{"compound": "elemental silicon", "system": "germanium–hydrogen defect pair (Ge_Si–Hᵢ), charge 0, spin 1/2, about C3v symmetry, nucleus: Si with 4 Si at 2.36 Å, 4.46 Å from the atom with the most spin, mean of 3 alike", "method": "PBEsol on HSE06 geometries", "remark": "this charge is never the stable one; probably depends on the cell's size; the isotropic part lacks core polarization", "isotropic ²⁹Si hyperfine coupling a [MHz]": -11.4, "axial ²⁹Si hyperfine coupling b (A∥ = a + 2b) [MHz]": -0.23}